amorphous InGaZnO4 (cooled at 270 K/ps), Ga atom (bonded to 5 O; to 4 O without the defect; 3.26 Å from the defect) at an O vacancy holding one H (charge +1; as H on metal; the missing O was bonded to 2 In, 1 Ga and 1 Zn; nearest metals In at 2.0 Å, Zn at 2.2 Å, In at 2.8 Å, Ga at 3.3 Å and Ga at 3.5 Å) / HSE06 on r2SCAN geometries (remark: such values missed their lab check; a learned potential made the glass; includes a lasting rearrangement of the glass) / ⁷¹Ga QCC (C_Q) -5.5 MHz
alpha-quartz silica [P3₂21, trigonal], C_Si defect, charge +1, spin 1/2, about C1 symmetry, nucleus: Si with 4 O at 1.61 to 1.62 Å, 4.18 Å from the atom with the most spin / HSE06 hybrid DFT (remark: the isotropic part lacks core polarization) / isotropic ²⁹Si hyperfine parameter A_iso 1.11 MHz / axial component b of the ²⁹Si hyperfine tensor (A∥ = a + 2b) -0.17 MHz
step acac → CH₃C(O)CHC(CH₂)O + H with all species adsorbed on ruthenium (101̄5), acac: acetylacetonate / optB88-vdW//rev-vdW-DF2 (remark: not checked against measurements) / ΔE_r (each adsorbed species calculated separately) -0.26 eV
ferroelectric orthorhombic hafnium oxide, Vac_Hf–Vac_O complex, charge -3, spin 1/2, on the O site with 3 Hf at a mean 2.10 Å, about C1 symmetry, nucleus: O with 3 Hf at 2.05 to 2.16 Å, 2.11 Å from the atom with the most spin / HSE06 hybrid DFT (remark: the electron may be partly the host's own) / atomic p spin population ρ_p (PAW sphere) 0.003 electrons